{"formula": "near-interfacial O_i defect in an a-HfO2/a-In3GaZn2O8 stack", "case": "1.0 Å into the amorphous HfO2 from interface 1, bonded to 1 In + 2 O at charge +2, bonded to 1 Hf + 1 In + 1 Zn at charge -2", "xc": "HSE06", "remark": "one site in one model; shallow levels aren't counted", "preferred charge state for a Fermi level at the valence band top of amorphous In3GaZn2O8 [e]": 1, "thermodynamically stable charge state for E_F at the a-In3GaZn2O8 CBM [e]": -2}
{"formula": "an O vacancy with added S near the interface of amorphous Al2O3 on amorphous In3GaZn2O8", "case": "0.4 Å into the amorphous In3GaZn2O8 from interface 1", "xc": "r2SCAN", "remark": "one site in one model; shallow levels aren't counted; the passivant doesn't stay bonded at the defect; includes a wider rearrangement of the stack", "preferred charge state for a Fermi level at the valence band top of amorphous In3GaZn2O8 [e]": 4, "thermodynamically stable charge state for E_F at the a-In3GaZn2O8 CBM [e]": 0.00}